DFT results

1. the reaction Si(CH3)3(OC(CH3)(CHC(CH3)(O)))* → acac* + Si(CH3)3* on Ir(111), acac: acetylacetonate: r2SCAN+rVV10//rev-vdW-DF2 (remark: the same calculation in rev-vdW-DF2 missed its lab check) energy barrier for the surface reaction from the adsorbed initial state 1.39 eV, transition-state level on the energy profile, with the gas-phase reactant as zero -1.39 eV
2. clean C54 TiSi<sub>2</sub>(001) surface, N atom (bonded to 3 C, and to Ti of the surface) of intact adsorbed NMe3, surface coverage 0.64 nm⁻²: PBEsol ΔSCF on r2SCAN+rVV10 geometries (remark: not checked against measurements; the thin slab distorts; the surface is metastable, as it has a lower form) core-level N 1s binding-energy shift (relative to N bonded to 3 C in gaseous NMe3, after adding the adsorbate-free surface's work function) -0.25 eV
3. amorphous Si<sub>4</sub>O<sub>5</sub>N<sub>2</sub> network, one CO molecule, static structure, most stable location in one simulation box, center-to-nearest-atom distance in undisturbed glass: 3.04 Å, shortest contact: C···O 2.93 Å: r2SCAN+rVV10 (remark: a learned potential made the glass; for the intact gas, which may also react with the glass; a lower site may be missing) q<sub>Bader</sub>(molecule) -0.01 e, intramolecular bond length 1.137 Å, Δr<sub>max</sub> of the host atoms 0.05 Å, distortion energy of the glass matrix 0.01 eV
4. zinc-blende InP in F-43m, vacancy of In, charge -2, spin 1/2, about C3v symmetry, nucleus: P with 3 In at 2.56 Å, with the most spin: DFT-HSE06 (remark: the isotropic part lacks core polarization) ³¹P isotropic hyperfine interaction a<sub>iso</sub> 319 MHz, ³¹P anisotropic hyperfine coupling constant b (A∥ = a + 2b) 238 MHz
5. gaseous VHCl3: ωB97M-V//PBE0-D3(BJ) ground-state spin multiplicity (2S+1) 2
6. a-SiO<sub>2</sub> slab with 4.1 surface OH per nm², reaction O-H* + HfI4 → O-HfI3* + HI at a full inhibitor layer of bis(dimethylamino)dimethylsilane (bound by SiMe2(NMe2)2 + H* → SiC4H12N* + C2H7N; 2.1 per nm²), less one molecule per cell,, surface cell area 1.45 nm², p = 10 Pa: transition-state theory on rev-vdW-DF2//r2SCAN+rVV10 (remark: not checked against measurements; an unconfirmed saddle; one patch of a glass that a learned potential made; the reference layer relaxed to a lower form; the slab has a lower form; with estimated vibrations) Arrhenius activation energy for reaction from the adsorbed state (250 °C) 0.49 eV, log k (base 10, k in s⁻¹) for the surface reaction from the adsorbed state at 250 °C 8.4, decadic logarithm of the reverse reaction rate constant, k in s⁻¹, at 250 °C 10.2, log10 of the reaction probability per impingement at T = 250 °C -4.6
7. fcc Al Σ11 (113)[1-10] symmetric tilt grain boundary containing H solute, areal solute density 1/0.93 nm⁻²: DFT-r2SCAN (remark: not checked against measurements) E<sub>seg</sub>^FS of an interstitial solute from bulk Al, solute kept at its as-cleaved position (negative = bound) -0.70 eV
8. β-gallium(III) oxide in No. 12, titanium interstitial defect, lowest-energy structure on the migration pathway: DFT-HSE06 (remark: a rival form or path lies close; not checked against measurements) P<sub>min</sub> (q = +4, E<sub>F</sub> at VBM), lowest principal value of the elastic dipole tensor P<sub>ij</sub> (P > 0 for expansion) 1.2 eV, intermediate principal value of the elastic dipole tensor (positive = expansive) for charge state +4, Fermi level at the VBM 19.6 eV, maximum eigenvalue of the elastic dipole tensor P<sub>ij</sub> for q = +4 and E<sub>F</sub> = E<sub>VBM</sub> (positive = expansive) 28.8 eV
9. pair of neutral V and W atoms in vacuum, lowest state identified, atoms colliding head-on, vs. initial relative kinetic energy: scalar-relativistic ωB97M-V (remark: not checked against measurements) turning-point distance for a collision energy of 300 eV 0.835 Å, turning-point distance for a collision energy of 1000 eV 0.625 Å, turning-point distance for a collision energy of 3000 eV 0.4497 Å
10. rearranged form of fluorinated monoclinic ZrO2(-111), with F, after adsorbing 3.0 HF per nm², reaction HF(g) → HF(surface, split or whole), 1.33 nm² cell: r2SCAN+rVV10 (remark: not checked against measurements; a rebuilt layer, which a real surface needn't reach) mean ΔE<sub>rxn</sub> from zero up to this coverage -0.97 eV, mean energy change of the reaction on going from 1.5 nm⁻² to this coverage -0.83 eV
11. P42/mnm SnO<sub>2</sub> containing 8.6×10²⁰ Sb atoms/cm³ in place of 3.12% of the Sn atoms, neutral dopants on a regular lattice, r2SCAN cell of the dopant-free crystal, SOC off: DFT-r2SCAN (remark: not checked against measurements) Fermi-surface band velocity as a fraction of the undoped band's, corrected for folding by the dopant superlattice 1, retained spectral weight (unfolded band, Fermi surface) 94 %, Sb band character at E<sub>F</sub> 5.9 %, host band weight on the substitution site before doping (at the Fermi surface) 1.7 %
12. initially bare W(110), after adsorbing 28.3 F per nm², 0.85 nm² cell: r2SCAN+rVV10 (remark: a rebuilt layer, which a real surface needn't reach) mean Bader charge of added F bonded to 2 W -0.68 e, average F–W distance for added F with 2 bonded W neighbours 2.077 Å
13. ZrO<sub>2</sub>:Lu,Ta (6.25 and 6.25 cat%, respectively) in the monoclinic P21/c phase, σ = 0, single SQS configuration, Zr<sub>28</sub>Lu<sub>2</sub>Ta<sub>2</sub>O<sub>64</sub>: r2SCAN+rVV10 (remark: not checked against measurements) shortest edge length of the pseudo-cubic unit cell 5.126 Å, intermediate axis length of the pseudocubic unit cell 5.231 Å, longest pseudocubic lattice parameter 5.285 Å
14. SrTiO<sub>3</sub>–SrHfO<sub>3</sub> perovskite superlattice with (111) orientation, 2 then 2 cation planes per repeat, zero-stress cell, Pc (No. 7): r2SCAN+rVV10 (remark: not checked against measurements) largest O displacement magnitude u<sub>max</sub> from ideal positions 0.43 Å
15. hydrogen-passivated Si(111) surface with one H per outermost Si atom, surface Si atom (bonded to H and 3 Si; level with the surface's top heavy atom; one of 9 alike): PBEsol ΔSCF on r2SCAN+rVV10 geometries Si 2p3/2 core-electron binding energy (CEBE) relative to vacuum after calibration to a single measured line 104.27 eV, ΔE<sub>B</sub>(Si 2p3/2) relative to the substrate line 0.15 eV
16. fluorine substituting for oxygen in amorphous InGaZnO<sub>4</sub> generated with a cooling rate of 270 K/ps, O site originally coordinated by two Zn (1.87, 1.98 Å) and two In (2.08, 2.22 Å), Fermi level at the CBM, relative to ½F<sub>2</sub> and ½O<sub>2</sub>: HISS (remark: a learned potential made the glass; not checked against measurements; one site in one model) defect formation energy, q = +1 -0.10 eV